Computed values

Calculations on TlGeON (space group Pca21, no. 29) with r²SCAN+rVV10 yield a formation enthalpy of -0.77 eV per atom.
With DFT (r2SCAN), we obtain for K2AmTe3O12 (space group R-3m, no. 166) a V_zz(K) of 0.21 ×10²¹ V/m², an asymmetry parameter of the electric field gradient at K of 0.00, a K NQCC (absolute value) of 0.309 MHz, a highest ν_NQR(K) of 0.154 MHz, a V_zz(Te) of -19.0 ×10²¹ V/m² and an asymmetry parameter of the electric field gradient at Te of 0.23.
Calculations on the Ni-Cu compound Ni4Cu5 (space group I4/mmm, no. 139) with DFT (r2SCAN) yield a N(E_F) of 0.59 per eV per atom.
With r²SCAN+rVV10, we obtain for Pb2InNpBr8 (space group P2/m) a m_e* along b of 29 m_e and a CB effective mass m_e* at 4° from the a* direction of 40 m_e.
With DFT (r2SCAN), we obtain for the Li-Gd-Sn compound LiGdSn (space group P63mc, no. 186) a logarithmic volume derivative of the magnetic moment of 0.02 and an incompressibility K of 54.5 GPa.
Calculations on Ba3MgZn7 (space group Cmcm) with DFT (r2SCAN) yield a (ρλ)_max (worst transport axis) of 40.9 ×10⁻¹⁶ Ω m².
Calculations on LaPd6Si4 (space group P-6m2) with DFT (r2SCAN) yield a cell volume per atom of 15.8 Å³ per atom.
Calculations on MgPTe3 (space group R-3) with r²SCAN+rVV10 yield a formation enthalpy of -0.38 eV per atom.
Calculations on strontium scandium selenide (SrSc2Se4) (space group Cmcm, no. 63) with r²SCAN+rVV10 yield a shear modulus of 35.1 GPa, a Young's modulus of 89.3 GPa, a ν of 0.27, a density ρ of 4.78 g cm⁻³, an incompressibility K of 65.0 GPa and an A_U of 0.31.
With hybrid DFT (HSE06), we obtain for (SF3)(BF4) (space group Pnma) a calculated direct gap E_g^dir of 7.60 eV and a calculated fundamental gap including spin–orbit effects of 7.58 eV.
Calculations on Na3Hg2F8 (space group C2/m) with DFT (r2SCAN) yield a N(E_F) including spin-orbit coupling of 0.43 per eV per atom.
Calculations on rubidium plutonium titanium oxide (Rb2Pu3TiO12) (space group R-3m, no. 166) with DFT (r2SCAN) yield an effective mass of electrons in the (001) plane of 27 m_e.